With HSE06 hybrid DFT, we obtain for Cs<sub>4</sub>Na<sub>2</sub>La<sub>2</sub>H<sub>3</sub>F<sub>9</sub> (Pm-3m) a calculated minimum direct energy gap of 4.25 eV and a calculated band-gap energy (incl. SOC) of 4.20 eV.
Calculations on CuP15 (P-1) (no spin) with r2SCAN meta-GGA yield a calculated minimum direct energy gap of 1.63 eV.
With HSE06 hybrid DFT, we obtain for CaAgAsO4 (Cmcm) a calculated minimum direct energy gap of 4.14 eV and a mass density of 4.85 g/cm^3.
Calculations on CsAgUSe<sub>3</sub> (Cmcm) with HSE06 hybrid DFT yield a calculated minimum direct energy gap of 2.04 eV.
Calculations on Na2Ag2GaAl3O8 (P1) with HSE06 hybrid DFT yield a calculated minimum direct energy gap of 3.53 eV, a calculated band-gap energy (incl. SOC) of 3.07 eV, a mass density of 4.37 g/cm^3 and a signed distance to the hull of all other phases (positive above) of 24 meV/atom.
With r2SCAN meta-GGA, we obtain for Ca<sub>2</sub>BN<sub>2</sub>H (P4/nmm) a calculated minimum direct energy gap of 1.73 eV.
Calculations on SbAs<sub>3</sub> (Cm) with HSE06 hybrid DFT yield a calculated minimum direct energy gap of 0.40 eV and a calculated band-gap energy (incl. SOC) of 0.36 eV.
With HSE06 hybrid DFT, we obtain for Ir3OsSb3Te2S3 (R3) a calculated minimum direct energy gap of 1.88 eV and a calculated band-gap energy (incl. SOC) of 1.30 eV.
With HSE06 hybrid DFT, we obtain for In<sub>2</sub>TiWB<sub>4</sub>O<sub>6</sub>N<sub>4</sub> (P312) a calculated minimum direct energy gap of 2.67 eV and a calculated band-gap energy (incl. SOC) of 2.48 eV.
With r²SCAN+U, we obtain for CuF<sub>3</sub> (Fd-3m) a calculated minimum direct energy gap of 1.66 eV.
With HSE06 hybrid DFT, we obtain for Ba2SrUO6 (I4/mmm) (no spin) a calculated minimum direct energy gap of 4.22 eV and a mass density of 6.54 g/cm^3.
Calculations on LiMgTiSbO<sub>6</sub> (R3) with HSE06 hybrid DFT yield a calculated minimum direct energy gap of 4.98 eV.